Relaxed structures from a DFT study of the aqueous equilibrium [Pb(HSO4)(H2O)6]⁺ ⇌ [Pb(SO4)(H2O)3] + 3 H2O + H⁺; ligand, in any protonation state: sulfate

They can include metastable forms and fragments. Learned potentials proposed many of the starting structures.

A dissolved species (9 H, 8 O, 1 Pb and 1 S atoms, charge +1, singlet), relaxed in B3LYP-D4 in a continuum of water:
19
pbc="F F F"
Pb -0.214 0.294 1.356
O 0.141 -1.879 0.002
S -0.155 -2.166 -1.415
O -1.743 -2.187 -1.53
O 0.314 -1.08 -2.28
O 0.251 -3.486 -1.837
O 0.841 2.628 1.826
O -2.39 0.1 -0.335
O 2.27 -0.212 1.5
O 0.442 1.21 -0.832
H -2.111 -1.338 -1.141
H 0.469 0.463 -1.481
H 0.48 3.31 1.235
H 0.643 2.945 2.723
H -3.221 0.079 0.169
H -2.467 0.865 -0.929
H 2.665 0.05 2.348
H 2.44 -1.166 1.422
H 1.344 1.57 -0.801

A dissolved species (11 H, 9 O, 1 Pb and 1 S atoms, charge +1, singlet), relaxed in B3LYP-D4 in a continuum of water:
22
pbc="F F F"
Pb -0.102 1.091 0.158
O -0.506 -1.251 1.165
S -0.911 -2.519 0.527
O -2.411 -2.301 0.043
O -0.113 -2.786 -0.673
O -0.991 -3.63 1.448
O -0.119 1.45 2.836
O -2.36 0.013 -1.231
O 1.41 2.69 -1.35
O 2.217 0.398 0.935
O 0.857 -0.427 -1.647
H 0.651 1.961 3.136
H 1.428 3.595 -0.999
H -3.159 0.554 -1.115
H 2.74 0.092 0.175
H 0.559 -1.344 -1.436
H -0.015 0.583 3.261
H 2.339 2.405 -1.345
H -2.225 -0.045 -2.192
H 2.723 1.139 1.309
H 0.463 -0.218 -2.509
H -2.476 -1.45 -0.493

A dissolved species (7 H, 7 O, 1 Pb and 1 S atoms, charge +1, singlet), relaxed in B3LYP-D4 in a continuum of water:
16
pbc="F F F"
Pb -0.911 -1.198 -1.153
O -1.08 -0.081 1.013
S -0.051 0.613 1.83
O -0.6 1.251 2.999
O 0.787 1.466 0.99
O 0.882 -0.539 2.401
O 0.785 0.544 -1.591
O 1.318 -1.925 0.171
O -2.467 0.76 -1.618
H 2.122 -1.69 -0.324
H 0.901 1.031 -0.738
H -2.473 1.025 -2.553
H -2.195 1.557 -1.131
H 0.448 1.2 -2.224
H 1.355 -2.89 0.284
H 1.179 -1.125 1.644

A dissolved species (9 H, 8 O, 1 Pb and 1 S atoms, charge +1, singlet), relaxed in B3LYP-D4 in a continuum of water:
19
pbc="F F F"
Pb -1.626 0.215 -0.364
O 2.252 -0.168 -1.103
S 1.904 -0.605 0.249
O 0.471 -0.964 0.338
O 2.091 0.649 1.208
O 2.777 -1.614 0.801
O -0.093 0.368 -2.424
O 0.021 2.16 0.526
O -1.803 -0.477 2.137
O -1.859 -2.275 -0.936
H 0.196 2.827 -0.16
H -0.91 -0.76 2.399
H -0.104 1.261 -2.803
H -2.156 -2.417 -1.851
H -0.389 2.644 1.262
H 0.831 0.225 -2.109
H -2.012 0.272 2.72
H -0.973 -2.673 -0.895
H 1.382 1.331 1.005

A dissolved species (11 H, 9 O, 1 Pb and 1 S atoms, charge +1, singlet), relaxed in B3LYP-D4 in a continuum of water:
22
pbc="F F F"
Pb -0.07 1.084 0.168
O -0.425 -1.285 1.148
S -0.833 -2.545 0.497
O -2.353 -2.341 0.072
O -0.075 -2.773 -0.737
O -0.863 -3.678 1.393
O 0.214 1.539 2.806
O -2.366 -0.01 -1.168
O 1.417 2.718 -1.31
O 2.265 0.378 0.881
O 0.856 -0.391 -1.686
H 0.447 0.709 3.253
H 1.374 3.633 -0.987
H -3.168 0.52 -1.029
H 2.758 0.065 0.105
H 0.572 -1.315 -1.482
H -0.631 1.802 3.204
H 2.356 2.479 -1.246
H -2.254 -0.059 -2.131
H 2.786 1.12 1.23
H 0.439 -0.171 -2.534
H -2.447 -1.481 -0.446

A dissolved species (11 H, 9 O, 1 Pb and 1 S atoms, charge +1, singlet), relaxed in B3LYP-D4 in a continuum of water:
22
pbc="F F F"
Pb -0.092 1.087 0.151
O -0.487 -1.254 1.16
S -0.905 -2.522 0.53
O -2.411 -2.3 0.067
O -0.126 -2.792 -0.682
O -0.975 -3.632 1.452
O -0.158 1.415 2.829
O -2.368 0.014 -1.208
O 1.431 2.666 -1.375
O 2.228 0.399 0.935
O 0.857 -0.438 -1.653
H 0.478 2.079 3.142
H 1.421 3.587 -1.068
H -3.163 0.558 -1.085
H 2.747 0.078 0.18
H 0.554 -1.354 -1.442
H 0.124 0.588 3.251
H 2.363 2.4 -1.325
H -2.242 -0.045 -2.169
H 2.739 1.144 1.294
H 0.466 -0.228 -2.516
H -2.481 -1.448 -0.467

A dissolved species with 12 outer waters (33 H, 20 O, 1 Pb and 1 S atoms, charge +1, singlet), relaxed in B3LYP-D4 in a continuum of water:
55
pbc="F F F"
Pb -0.44 0.042 0.515
O -0.613 -1.399 -1.723
S -0.639 -0.913 -3.116
O -1.946 -0.04 -3.251
O 0.504 -0.019 -3.359
O -0.779 -1.961 -4.101
O 0.511 1.751 2.185
O -2.298 1.212 -1.041
O 1.825 -1.122 0.427
O 0.751 1.516 -1.058
H -2.118 0.513 -2.403
H 0.846 1.067 -1.927
H 0.671 2.656 1.805
H -0.137 1.851 2.926
H -3.14 1.016 -0.541
H -2.106 2.175 -1.004
H 2.37 -0.662 1.11
H 1.611 -2.032 0.766
H 1.666 1.774 -0.736
O 2.988 0.653 2.126
H 2.121 1.053 2.38
H 3.524 0.605 2.932
O 0.931 -3.561 1.168
H 0.833 -3.682 2.125
H 0.006 -3.519 0.816
O 4.608 1.16 -2.075
H 5.494 0.855 -1.83
H 4.051 0.338 -2.115
O -3.204 -1.748 1.631
H -2.642 -1.457 2.365
H -2.615 -2.306 1.062
O 1.125 4.108 0.981
H 0.405 4.153 0.319
H 1.877 3.708 0.5
O 3.101 2.306 -0.113
H 3.743 1.968 -0.787
H 3.235 1.747 0.684
O -2.828 -5.559 -0.84
H -2.293 -6.361 -0.731
H -3.645 -5.744 -0.349
O -1.315 1.953 4.202
H -2.225 1.923 3.865
H -1.262 1.211 4.826
O -1.568 -3.284 0.055
H -1.344 -2.752 -0.737
H -2.009 -4.104 -0.273
O -0.936 3.637 -0.963
H -0.27 2.935 -1.164
H -0.965 4.205 -1.748
O -4.396 0.353 0.342
H -3.975 -0.397 0.838
H -4.755 0.942 1.023
O 2.931 -0.994 -2.122
H 2.168 -0.703 -2.657
H 2.565 -1.067 -1.209

A dissolved species with 12 outer waters (35 H, 21 O, 1 Pb and 1 S atoms, charge +1, singlet), relaxed in B3LYP-D4 in a continuum of water:
58
pbc="F F F"
Pb -0.761 0.102 1.074
O -1.458 -2.448 1.695
S -1.96 -3.477 0.762
O -3.312 -2.92 0.18
O -1.032 -3.634 -0.373
O -2.305 -4.725 1.402
O -0.581 0.174 3.866
O -2.977 -0.494 -0.546
O 0.43 2.033 -0.039
O 1.639 -0.408 1.727
O 0.059 -1.182 -1.009
H -0.146 -0.697 3.962
H 0.187 2.894 0.39
H -3.524 0.309 -0.336
H 2.165 -0.645 0.919
H -0.243 -2.11 -0.879
H 0.164 0.816 3.879
H 1.39 2.043 -0.28
H -2.62 -0.367 -1.457
H 1.553 -1.211 2.293
H -0.466 -0.844 -1.779
H -3.227 -1.941 -0.129
O 1.834 2.858 -3.469
H 2.288 2.462 -2.689
H 2.119 2.322 -4.224
O -2.585 3.792 -1.021
H -3.042 4.528 -1.457
H -1.976 3.411 -1.7
O 2.918 1.815 -1.103
H 3.718 2.203 -0.719
H 3.016 0.834 -1.008
O -0.666 4.301 0.925
H -1.428 4.218 0.304
H -1.043 4.187 1.81
O 3.764 -3.373 -0.892
H 3.853 -3.701 -1.799
H 2.972 -3.838 -0.523
O -0.718 2.389 -2.478
H -0.329 2.197 -1.587
H 0.079 2.633 -3.004
O 2.729 -0.854 -0.701
H 3.193 -1.719 -0.829
H 1.795 -1.015 -0.978
O -4.255 1.821 -0.007
H -4.32 1.989 0.945
H -3.674 2.54 -0.355
O -1.594 -0.104 -2.86
H -1.731 -0.374 -3.78
H -1.295 0.846 -2.869
O 1.573 -4.517 0.297
H 1.546 -5.485 0.269
H 0.677 -4.23 0.021
O 0.714 -2.346 3.401
H 1.062 -3.15 3.813
H -0.035 -2.627 2.832
O 1.646 1.817 3.362
H 2.372 1.82 4.004
H 1.85 1.079 2.744

A dissolved species with 12 outer waters (37 H, 22 O, 1 Pb and 1 S atoms, charge +1, singlet), relaxed in B3LYP-D4 in a continuum of water:
61
pbc="F F F"
Pb 0.174 0.195 0.334
O -2.047 0.644 -1.443
S -1.931 0.719 -2.904
O -0.891 1.895 -3.19
O -1.326 -0.506 -3.449
O -3.14 1.133 -3.579
O -0.786 2.74 0.705
O -0.332 -0.775 2.809
O -0.328 -2.002 -1.236
O 1.224 1.145 -1.923
O 2.305 -1.279 0.458
O 2.104 1.568 1.518
H -0.008 1.69 -2.715
H -0.221 3.195 1.362
H -0.861 3.331 -0.086
H -1.223 -1.188 2.678
H 0.289 -1.537 2.834
H 0.572 -2.288 -1.526
H -0.753 -1.633 -2.037
H 1.957 1.754 -1.629
H 1.591 0.492 -2.562
H 2.033 -1.981 1.096
H 2.385 -1.737 -0.412
H 1.696 2.209 2.16
H 2.686 0.99 2.034
O 1.476 -0.715 -3.918
H 0.496 -0.697 -3.943
H 1.773 -0.47 -4.807
O 3.05 -5.034 -2.746
H 3.917 -5.278 -2.385
H 2.45 -5.725 -2.423
O -2.733 -1.917 2.194
H -3.179 -1.249 1.601
H -3.389 -2.169 2.861
O 0.699 3.275 3.016
H 0.081 2.706 3.552
H 1.05 3.954 3.61
O -2.965 2.123 2.174
H -3.558 2.881 2.29
H -2.233 2.44 1.58
O -1.046 4.248 -1.554
H -1.888 4.727 -1.592
H -1.122 3.548 -2.232
O -1.057 -3.672 0.836
H -1.72 -3.136 1.327
H -0.877 -3.139 0.028
O 2.253 -2.503 -1.996
H 2.142 -1.963 -2.809
H 2.541 -3.404 -2.272
O -3.806 -0.008 0.637
H -3.271 0.128 -0.172
H -3.601 0.782 1.191
O -1.045 1.562 4.15
H -1.813 1.761 3.569
H -0.705 0.709 3.8
O 1.172 -3.03 2.243
H 1.54 -3.762 2.76
H 0.385 -3.393 1.752
O 3.026 2.745 -0.783
H 2.826 2.368 0.108
H 3.958 2.534 -0.948
